First-principles data

Q: What does HSE06 ΔSCF on r2SCAN geometries give for a vacancy of O next to a vacancy of Sn in alpha-SnO in P4/nmm (charge 0, atom: Sn with 4 O at 2.13 to 2.47 Å, 4.3 Å from the defect) (remark: such values missed their lab check, which had only other elements)?
A: The core-level Sn 3d binding-energy shift (relative to the perfect crystal) is 0.13 eV.

Task: estimate the LAK on r2SCAN geometries result for SnO₂ (space group P42/mnm) with 3.12% of the Sn atoms replaced by W (8.6×10²⁰ cm⁻³) (periodic dopants in the neutral charge state, lattice vectors of the r2SCAN-relaxed undoped host, spin-orbit effects omitted) (remark: not checked against measurements; the Fermi level is uncertain).
Answer: Fermi level above the conduction band edge 1.030 eV

Q: What does rev-vdW-DF2 give for XeF₂ adsorbed at the bare TiN(111) surface terminated by Ti atoms (coverage 1.08 per nm², reacted: split into Xe (on Ti) and 2 × F (on Ti), 2 Xe-F bonds opened)?
A: The shortest bond from adsorbate F to surface Ti is 2.14 Å.

Task: estimate the r2SCAN result for F on O's site next to Si on Hf's site in monoclinic HfO2 in P21/c (charge -1, on the O site with 4 Hf at 2.14 to 2.25 Å) (remark: such values missed their lab check).
Answer: initial-state O 1s binding-energy shift from the perfect crystal (one atom 2.2 Å from the defect's centre) 0.07 eV, initial-state O 1s binding-energy shift from the perfect crystal (one atom 2.5 Å from the defect's centre, the lower in value of 2 sorts there) -0.78 eV, initial-state O 1s binding-energy shift from the perfect crystal (one atom 2.5 Å from the defect's centre, the higher in value of 2 sorts there) -0.71 eV, initial-state O 1s binding-energy shift from the perfect crystal (one atom 2.6 Å from the defect's centre) -0.07 eV, initial-state O 1s binding-energy shift from the perfect crystal (one atom 3.0 Å from the defect's centre) 0.10 eV and initial-state O 1s binding-energy shift from the perfect crystal (one atom 3.1 Å from the defect's centre) -0.07 eV

Q: What does PBEsol give for the step along [1-10] on the (110) surface of W in Im-3m (unreconstructed, one layer high, from the vicinal (5 5 -2) surface with terraces 7.9 Å wide, for the W atom with 7 neighbours within 3.28 Å)?
A: The outward displacement from the bulk site (normal to the vicinal surface) is -0.22 Å, the mean change in its bond lengths from the bulk is -4.0 % and the centre of its occupied d states (relative to the Fermi level) is -2.14 eV.

Task: estimate the ωB97M-V//ωB97X-D3(BJ) result for gaseous ReI4 (name: rhenium tetraiodide) (remark: not checked against measurements; probably a little low, as the bonds to iodine come out too short).
Answer: vertical electron affinity 3.02 eV and anion vertical detachment energy 4.24 eV

Task: estimate the r2SCAN result for brittle cleavage parallel to the (001) crystallographic plane of niobium trialuminide in I4/mmm, No. 139 (D022 structure, cut between atomic planes 2.14 Å apart, with Al outermost on one side and Nb and Al on the other).
Answer: traction (at a rigid opening of 0.15 Å) 14.2 GPa, traction (at a rigid opening of 0.3 Å) 23.1 GPa, traction (at a rigid opening of 0.45 Å) 27.9 GPa, traction (at a rigid opening of 0.6 Å) 29.8 GPa, traction (at a rigid opening of 0.66 Å) 30.0 GPa and traction (at a rigid opening of 0.8 Å) 29.3 GPa

Task: estimate the r2SCAN result for Te-doped tetragonal Hf₀.₅Zr₀.₅O₂ (P42/nmc) with 3.12% of the cation sites substituted (fully relaxed, single Zr₁₆Hf₁₅TeO₆₄ SQS) (remark: the same calculation in r2SCAN+rVV10 missed its lab check; functionals disagree widely).
Answer: mean static permittivity (at fixed strain) 86.6, lowest principal static permittivity (at fixed strain) 18.3, middle principal static permittivity (at fixed strain) 106.7 and highest principal static permittivity (at fixed strain) 134.7

Task: estimate the optB88-vdW//rev-vdW-DF2 result for AlH₂(hfac)(ads) on Ru(0001) (hfac: hexafluoroacetylacetonate) (remark: the same calculation in rev-vdW-DF2 missed its lab check; some starts fell apart, so it may be short-lived).
Answer: adsorption energy (negative if bound) -3.70 eV and formation energy (against Al(s), H2O(g), CH4(g), HF(g) and H2(g)) 4.61 eV

Task: estimate the LDA result for Al-doped polar orthorhombic (Pca2_1) Hf₀.₅Zr₀.₅O₂ with Al on 6.25% of cation sites, compensating vacancies on 1.56% and uncompensated vacancies on 1.56% of the O sites (mechanically free, single SQS configuration Hf₁₅Zr₁₅Al₂O₆₂, uniform polarization flip, spacer layers turn polar and polar layers turn into spacers) (remark: the same calculation in r2SCAN+rVV10 missed its lab check; real films switch at far lower fields).
Answer: intrinsic coercive field from the path's steepest slope (forward) 9.7 MV/cm and intrinsic coercive field from the path's steepest slope (backward) 4.5 MV/cm

Task: estimate the HSE06 ΔSCF on r2SCAN+rVV10 geometries result for a C atom (in C9H10O2Ru; bonded to H, 2 C and Ru; one of 5 alike) of reacted RuCpEt(CO)2 (inserted into a surface Si-N bond) on amorphous Si3N4 with 4.3 NH2 and 4.3 NH per nm² (coverage 0.86 per nm²) (remark: its lab check passed, but had no case like this; one small patch, and a learned potential made the glass; the surface is metastable, as it has a lower form; other products may be lower).
Answer: core-level C 1s binding energy (from the vacuum level of the adsorbate-free surface, calibrated to one measured line) 288.61 eV

Q: What does ωB97X-D3(BJ) give for the gas-phase ligand exchange Zn(CH3)2 + SiH2Cl2 → Zn(CH3)Cl + SiH2ClCH3?
A: The Zn-C distance (reacting bond in the first reactant) is 1.94 Å, the Zn-C Mayer bond order (reacting bond in the first reactant) is 1.01, the Hirshfeld charge on the Zn in the first reactant is 0.48 e, the Si-Cl distance (reacting bond in the second reactant) is 2.04 Å, the Si-Cl Mayer bond order (reacting bond in the second reactant) is 1.18 and the Hirshfeld charge on the Si in the second reactant is 0.35 e.